Computed values

crystal	case	functional	remark	result
amorphous multicomponent oxide with In, Ga and Zn cations in a mole ratio of 2:3:1	metal atom (of those within 4 Å) whose 1s level changes most at interstitial H (charge +1)	HSE06 ΔSCF on r2SCAN geometries	not checked against measurements; a learned potential made the glass; without the cell's charged background, about 0.2 eV higher per unit of positive charge; some sites aren't minima in HSE06; some sites include a lasting rearrangement of the glass	mean shift in In 3d core-electron binding energy (ΔCEBE) across 12 sites where the atom is indium, measured from that element's average in the defect-free film 0.17 eV; lowest In 3d binding energy shift among 12 In sites with respect to the In average in the defect-free film -0.20 eV; Eb(In 3d, highest of 12 In sites) − Eb(In 3d, defect-free film mean) 0.71 eV; average In 3d binding energy shift of the 3 In atoms coordinated by 5 O, with respect to the In average in the defect-free film 0.36 eV; average In 3d binding energy shift of the 8 In atoms coordinated by 6 O, with respect to the In average in the defect-free film 0.11 eV
amorphous multicomponent oxide with In, Ga and Zn cations in a mole ratio of 2:1:2	random atom, free of defects	LAK ΔSCF on r2SCAN geometries	not checked against measurements; a learned potential made the glass	site-averaged In 3d CLS (14 sites, site BE minus mean In BE in the defect-free film) 0.06 eV; ΔBE(In 3d) relative to the In mean in the defect-free film (min of 14 sites) -0.42 eV; In 3d core-level shift (CLS) from the mean In 3d BE of the defect-free film, maximum across 14 sites 0.46 eV; 1σ spread of the In 3d core-level binding-energy shift over 14 sites 0.24 eV; average In 3d binding energy shift of the 8 In atoms coordinated by 5 O, with respect to the In average in the defect-free film -0.04 eV; average In 3d binding energy shift of the 4 In atoms coordinated by 6 O, with respect to the In average in the defect-free film 0.12 eV
amorphous In-Ga-Zn oxide (In:Ga:Zn = 3:2:1)	In atom (with a share of the trapped electrons; neighbours O at 2.16, 2.20, 2.24, 2.32 and 2.55 Å; nearest metal In at 2.94 Å; 1.67 Å from the defect) at an O vacancy with one H 2.4 Å away (charge -1; as H on metal; the missing O was bonded to 1 In, 1 Ga and 2 Zn; the metals nearest to the vacant site are In at 1.7 Å, In at 1.9 Å, Ga at 2.5 Å, In at 2.5 Å and In at 3.4 Å)	LAK ΔSCF on r2SCAN geometries	not checked against measurements; a learned potential made the glass; it may ionize in a larger cell; metals trap two of the electrons, and in HSE06 such forms are almost never as stable as charge +1; without the cell's charged background, about 0.2 eV higher per unit of positive charge	In 3d BE shift vs. mean In BE of the defect-free film -0.14 eV
amorphous oxide of In and Ga in the atomic ratio 1:2	In atom (with a share of the trapped electrons; neighbours O at 2.11, 2.22, 2.31 and 2.45 Å; nearest metal Ga at 2.69 Å; 3.39 Å from the defect) at interstitial H (charge -1; as a hydroxyl; nearest metals Ga at 2.4 Å, Ga at 2.5 Å, Ga at 2.7 Å, Ga at 2.8 Å and In at 3.2 Å)	r2SCAN ΔSCF	not checked against measurements; a learned potential made the glass; it may ionize in a larger cell; metals trap two of the electrons, and in HSE06 such forms are almost never as stable as charge +1; without the cell's charged background, about 0.2 eV higher per unit of positive charge	In 3d BE shift vs. mean In BE of the defect-free film -0.81 eV
amorphous In-Zn oxide (In:Zn = 5:1)	In atom (with a share of the trapped electrons; neighbours O at 2.10, 2.17 and 2.21 Å; nearest metal In at 2.82 Å; 3.06 Å from the defect) at interstitial H (charge -1; as a hydroxyl; nearest metals In at 2.6 Å, In at 2.8 Å, In at 2.8 Å, In at 2.8 Å and In at 2.8 Å)	LAK ΔSCF on r2SCAN geometries	not checked against measurements; a learned potential made the glass; it may ionize in a larger cell; metals trap two of the electrons, and in HSE06 such forms are almost never as stable as charge +1; includes a lasting rearrangement of the glass; without the cell's charged background, about 0.2 eV higher per unit of positive charge	In 3d BE shift vs. mean In BE of the defect-free film -0.33 eV
amorphous oxide of In and Zn in the atomic ratio 2:1	In atom (with a share of the trapped electrons; neighbours O at 2.06, 2.14 and 2.16 Å; nearest metal Zn at 2.99 Å; 1.23 Å from the defect) at an O vacancy (charge 0; the missing O was bonded to 3 In and 1 Zn; nearest metals In at 1.2 Å, In at 2.2 Å, In at 2.4 Å, Zn at 2.6 Å and In at 3.6 Å)	LAK ΔSCF on r2SCAN geometries	not checked against measurements; a learned potential made the glass; it may ionize in a larger cell	In 3d BE shift vs. mean In BE of the defect-free film -0.57 eV
amorphous In-Zn oxide (In:Zn = 1:1)	In atom (with a share of the trapped electrons; neighbours O at 2.12, 2.22, 2.29 and 2.38 Å; nearest metal Zn at 2.84 Å; 1.95 Å from the defect) at an O vacancy with one H 3.6 Å away (charge -1; as H on metal; the missing O was bonded to 1 In and 3 Zn; the metals nearest to the vacant site are In at 2.0 Å, Zn at 2.1 Å, In at 2.4 Å, In at 2.6 Å and Zn at 3.1 Å)	LAK ΔSCF on r2SCAN geometries	not checked against measurements; a learned potential made the glass; it may ionize in a larger cell; metals trap two of the electrons, and in HSE06 such forms are almost never as stable as charge +1; without the cell's charged background, about 0.2 eV higher per unit of positive charge	In 3d BE shift vs. mean In BE of the defect-free film -0.65 eV
amorphous In-Ga-Zn oxide (In:Ga:Zn = 2:1:1)	In atom (neighbours O at 2.08, 2.11, 2.12, 2.13 and 2.17 Å; nearest metal Zn at 2.96 Å; 2.32 Å from the defect) at an O vacancy (charge +2; the missing O was bonded to 2 In and 1 Ga; nearest metals In at 2.0 Å, In at 2.3 Å, Ga at 2.5 Å, In at 3.1 Å and In at 3.4 Å)	LAK ΔSCF on r2SCAN geometries	not checked against measurements; a learned potential made the glass; includes a lasting rearrangement of the glass; without the cell's charged background, about 0.2 eV higher per unit of positive charge	In 3d BE shift vs. mean In BE of the defect-free film 0.17 eV
amorphous multicomponent oxide with In, Ga and Zn cations in a mole ratio of 1:2:1	metal with a share of the trapped electrons at an O vacancy (charge 0)	LAK ΔSCF on r2SCAN geometries	not checked against measurements; a learned potential made the glass; some sites include a lasting rearrangement of the glass	average In 3d binding energy shift of the 4 In atoms coordinated by 5 O, with respect to the In average in the defect-free film -0.55 eV; mean shift in Zn 2p core-electron binding energy (ΔCEBE) across 5 sites where the atom is zinc, measured from that element's average in the defect-free film -0.07 eV; lowest Zn 2p binding energy shift among 5 Zn sites with respect to the Zn average in the defect-free film -0.56 eV; Eb(Zn 2p, highest of 5 Zn sites) − Eb(Zn 2p, defect-free film mean) 0.36 eV; 1-standard-deviation spread of the Zn 2p XPS chemical shift over the 5 sites at which that atom is zinc 0.37 eV
amorphous oxide of In and Ga in the atomic ratio 3:1	In atom (with a share of the trapped electrons; neighbours O at 2.11, 2.13, 2.16 and 2.40 Å; nearest metal In at 2.86 Å; 1.75 Å from the defect) at an O vacancy with one H 3.2 Å away (charge -1; as H on metal; the missing O was bonded to 4 In; the metals nearest to the vacant site are In at 1.8 Å, In at 1.8 Å, In at 2.4 Å, In at 3.8 Å and In at 3.8 Å)	HSE06 ΔSCF on r2SCAN geometries	not checked against measurements; a learned potential made the glass; metals trap two of the electrons, and in HSE06 such forms are almost never as stable as charge +1; without the cell's charged background, about 0.2 eV higher per unit of positive charge	In 3d BE shift vs. mean In BE of the defect-free film -0.81 eV
amorphous SiO2 on amorphous InGaZnO4	In atom (bonded to 4 O at 2.12 to 2.18 Å and 1 N at 2.14 Å; bonded to the added N; 0.9 Å into the amorphous InGaZnO4 from the interface) at an O vacancy with added NH (charge 0; 1.6 Å into the amorphous InGaZnO4 from the interface) in a stack	PBEsol ΔSCF on HSE06 geometries	atoms' shifts narrowly missed their lab check; one small model of the interface	In 3d CLS vs. the same atom with the defect absent -0.13 eV; initial-state part of the defect-induced In 3d BE shift (same atom, with vs. without the defect) -0.08 eV; core-hole screening contribution to the In 3d shift with respect to the same atom in the absence of the defect -0.05 eV
amorphous In-Zn oxide (In:Zn = 1:3)	In atom (with a share of the trapped electrons; neighbours O at 2.12, 2.15, 2.17 and 2.33 Å; nearest metal In at 2.86 Å; 2.04 Å from the defect) at an O vacancy (charge 0; the missing O was bonded to 3 In and 1 Zn; nearest metals In at 1.8 Å, In at 2.0 Å, Zn at 2.5 Å, In at 2.7 Å and In at 3.5 Å)	HSE06 ΔSCF on r2SCAN geometries	not checked against measurements; a learned potential made the glass; it may ionize in a larger cell	In 3d BE shift vs. mean In BE of the defect-free film -0.29 eV